## Li2InGaSe4 (I-4), at 4.5 GPa
r2SCAN meta-GGA results
computed band gap: 2.66 eV